DFT results

- SmVB4 (Pbam), (110) surface: DFT-r2SCAN specific surface energy 2.51 J/m^2